tetragonal Al4GaNi5 in P4/mmm
functional: r2SCAN
ħω of the lowest plasmon: 17.98 eV
energy width ΔE of the hyperbolic window: 0.00 eV

monoclinic Bi4SeTe5 in C2/m, p-type transport
functional: r2SCAN+SOC
remark: The undoped crystal's own electrons and holes change the coefficient by 10 μV/K or more up to 10²¹ per cm³ at 300 K, up to 10²¹ at 600 K and up to 10²¹ at 900 K, and the second set's often at heavier doping and lower temperature too. Those values, of which some even have their sign reversed, hang on the overlap, and on giving electrons and holes the same relaxation time. r2SCAN can close a real gap. HSE06 gives these bands no gap
Seebeck coefficient S at T = 600 K and doping concentration 1e+21 cm⁻³: 23 uV/K

monoclinic Cu2GeO3 in Cc
functional: HSE06+SOC
intrinsic thermopower along the most conductive direction at 900 K: -712 uV/K
thermopower S at 900 K (undoped, direction of second-highest electrical conductivity): -900 uV/K
thermopower S at 900 K (undoped, direction of third-highest electrical conductivity): -572 uV/K

Rh2IrAl in I4/mmm, 193Ir Mössbauer spectrum
functional: r2SCAN
ΔEQ(Ir): -0.33 mm/s
iridium electric field gradient (Vzz): -2.16 ×10²¹ V/m²
EFG asymmetry parameter η at the Ir site: 0.00